{"formula": "Y3SiF5", "sg": "P-62m, No. 189", "case": "neutral fluorine vacancy defect (Vac_{F}) (2-fold site), 27-atom supercell", "xc": "PBEsol", "calculated HOMO-LUMO energy gap ΔEHL [eV]": 0.000}
{"formula": "PtSSe", "sg": "P3m1", "case": "Al substituting for Pt (next to 6 Se), 1 in 8", "xc": "LDA", "calculated HOMO-LUMO energy gap ΔEHL [eV]": 0.000}